Computed values

Within HSE06, a complex of a La-on-Zr substitution and an Al-on-Zr substitution in baddeleyite (ZrO2) (charge -1, spin 1/2, about C1 symmetry, nucleus: Zr with 7 O at 2.02 to 2.34 Å, 3.62 Å from the atom with the most spin) (remark: this charge is never the stable one) is found to have a ⁹¹Zr nuclear quadrupole coupling constant (NQCC) of -28.7 MHz, a η_EFG of 0.08, a ∫(ρ↑ − ρ↓) dV over the atom's Voronoi cell of -0.002 electrons, an atomic s spin population ρs (PAW sphere) of -0.001 electrons and a Nd↑ − Nd↓ in the atom's PAW sphere of -0.002 electrons.